Calculated properties

Calculations on LuZrF7 (space group P21, No. 4) with r2SCAN meta-GGA yield a net moment of 0.00 μB per atom.